Computed values

When a Si atom (bonded to 4 O at 1.61 to 1.75 Å; 2.5 Å from the defect's centre; 4.6 Å into the amorphous SiO2 from the interface at the Si face (0001) of 4H-SiC) at an O vacancy (charge +1; spin moment 1 μB; 5.4 Å into the amorphous SiO2 from the interface at the C face (000-1) of 4H-SiC) in a stack of nitrided SiO$_2$/4H-SiC (polar faces) is calculated with hybrid DFT (HSE06) (remark: one small model of the interface; the carrier is trapped on other atoms nearby), the Si IAO charge (ground state) is 1.85 e.
We ran hybrid DFT (HSE06) on a Si atom (bonded to 1 F at 1.63 Å, 1 O at 1.65 Å, 1 Si at 2.35 Å and 1 Ge at 2.43 Å; bonded to the added F; 0.3 Å into the Si0.75Ge0.25 from the Si0.75Ge0.25/SiO2 interface at the channel's upper face) at an O vacancy with added 2 F (charge 0; 0.2 Å into the Si0.75Ge0.25 from the Si0.75Ge0.25/SiO2 interface at the channel's upper face) in a stack of HfO$_2$ with an interfacial layer of SiO$_2$ on Si$_{0.75}$Ge$_{0.25}$(001) strained to match silicon (remark: one small model of the interface; the alloy is an ordered stand-in) and found that its Si IAO charge (ground state) is 1.13 e.